Simulation summary

At the PBEsol level, Sc$_{3}$Al$_{2}$BN$_{6}$ (Cm) shows a theoretical density of 3.296 g/cm^3, a mean NN distance of 1.833 Å, a cell parameter a of 11.52 Å, a lattice constant b of 3.304 Å, a lattice constant c of 7.634 Å and a conventional unit-cell parameter β of 100.3 degrees.
According to LDA, La2MnAlO6 (P4/mmm) has a theoretical density of 7.124 g/cm^3, a mean NN distance of 2.028 Å, a cell parameter a of 3.757 Å, a lattice constant c of 7.524 Å and a mean distance between the manganese site and the 6 closest atoms of 1.886 Å.
At the PBEsol level, Ga$_{3}$Al$_{2}$As$_{3}$Bi$_{2}$ (R3m) shows a theoretical density of 5.724 g/cm^3, a mean NN distance of 2.515 Å, a cell parameter a of 4.196 Å, a lattice constant c of 51.70 Å and a mean distance between the arsenic site and the 4 closest atoms of 2.514 Å.
According to PBEsol, Pb$_{3}$HfTi$_{2}$O$_{9}$ (Cmm2) has a theoretical density of 8.832 g/cm^3, a mean NN distance of 2.024 Å, a cell parameter a of 5.585 Å, a lattice constant b of 16.75 Å, a lattice constant c of 4.179 Å and a mean distance between the hafnium site and the 6 closest atoms of 2.073 Å.
According to PBEsol, Hf$_{2}$Ni (I4/mcm) has a theoretical density of 13.33 g/cm^3, a mean NN distance of 2.657 Å, a cell parameter a of 6.349 Å, a lattice constant c of 5.139 Å and a mean distance between the hafnium site and the 15 closest atoms of 3.093 Å. Measurements on Hf2Ni (I4/mcm) find a = 6.405, c = 5.252 Å.
According to PBE, tetragonal tungsten disilicide (I4/mmm) has a theoretical density of 9.714 g/cm^3, a mean NN distance of 2.613 Å, a cell parameter a of 3.229 Å, a lattice constant c of 7.869 Å and a minimum distance from W to any other atom of 2.629 Å. In the lab, it shows a density of 9870 kg/m³ (C11b) and a = 3.218, c = 7.9 Å (tetragonal).
At the r2SCAN level, zinc-blende InSb (F-43m) (-1.5% biaxial strain in the (001) plane) shows a theoretical density of 5.656 g/cm^3, a mean NN distance of 2.826 Å, a shortest Sb nearest-neighbour distance of 2.826 Å, a longest Sb–X distance (X = first-shell neighbor) of 2.826 Å and a strain perpendicular to the (001) plane of 1.492 %. In experiments on unstrained InSb (cubic, F-43m), the density is 5.78 g/cm³.
At the PBE level, CdZnSe2 (P3m1) shows a theoretical density of 5.230 g/cm^3, a mean NN distance of 2.538 Å, a cell parameter a of 4.207 Å, a lattice constant c of 6.954 Å and a mean distance between the selenium site and the 4 closest atoms of 2.590 Å.
According to PBE+D3(BJ), NbW$_{3}$S$_{8}$ (Cmcm) has a theoretical density of 7.070 g/cm^3, a mean NN distance of 2.412 Å, a cell parameter a of 6.395 Å, a lattice constant b of 11.08 Å and a lattice constant c of 11.95 Å.
At the PBEsol level, 4H diamond (C) (P63/mmc) shows a theoretical density of 3.541 g/cm^3, a mean NN distance of 1.538 Å, a cell parameter a of 2.508 Å, a lattice constant c of 8.273 Å and a mean distance between the carbon site and the 4 closest atoms of 1.541 Å. Measurements on C (hexagonal diamond, P63/mmc) find a density of 3.51 g/cm³ (theoretical density).
At the PBE level, LaYAl$_{2}$O$_{6}$ (Imm2) shows a theoretical density of 5.805 g/cm^3, a mean NN distance of 1.998 Å, a cell parameter a of 5.341 Å, a lattice constant b of 7.552 Å, a lattice constant c of 5.358 Å and a mean distance between the yttrium site and the 5 closest atoms of 2.351 Å.
At the PBE level, InGaAl8Sb10 (Cm, no. 8) shows a theoretical density of 4.362 g/cm^3, a mean NN distance of 2.702 Å, a cell parameter a of 23.02 Å, a lattice constant b of 4.443 Å, a lattice constant c of 12.51 Å and a conventional unit-cell parameter β of 105.8 degrees.